When the 6-cation-layer unsupported (101) slab of polar Pmn2_1 HfO$_{2}$ (indexed on a 3.4 × 5.1 × 3.8 Å cell, with 2 H2O taken up on each face per 26 Å² cell, faces named by its polarization as cut) is calculated with HSE06 on r2SCAN+rVV10 geometries (remark: not checked against measurements; the film left that phase as it relaxed, and what it became depends on the search; sensitive to the arrangement of H), the E$_{vac}$(P+ face) − E$_{vac}$(P− face) is 0.08 eV.

When the reaction O-SiMe2Cl* + H2O → O-SiMe2(OH)* + HCl (co-reactant's ligand exchange; following O-H* + SiMe2Cl2 → O-SiMe2Cl* + HCl; the grafted Si is bonded to one O of the surface) on α-cristobalite SiO2(101) with 4.9 single silanols per nm² (1.63 nm² cell) is calculated with RPBE//r2SCAN+rVV10 (remark: r2SCAN+rVV10 missed its lab check on barriers; a higher saddle may lie on the way), the barrier height ΔE‡ referenced to the adsorbed reactant state is 1.26 eV, the transition state energy E$_{TS}$ referenced to the non-interacting reactants is 0.92 eV and the activation barrier for the reverse reaction, starting from the adsorbed products is 1.11 eV.